- CNRb [#160]: HSE ρ_calc 2.732 g/cm³, nearest-neighbor distance averaged over all atoms 1.792 angstrom, lattice parameter a 5.616 angstrom, cell length c 7.442 angstrom, average distance from Rb to its 8 nearest neighbors 3.266 angstrom [measured: CNRb (cubic, Fm-3m): density = 2.32 g/cm³]
- AlInRh2 [#164], 3/3 superlattice: r²SCAN computed energy gap 0.0 eV
- Cd3Mg3Se2Te4 [#8]: HLE16 hole eff. mass (directional harmonic avg.) 0.545 m_0
- W2Pt2AlCu [P4mm], 1 + 1 superlattice: GGA-PBEsol formation enthalpy -0.3 eV per atom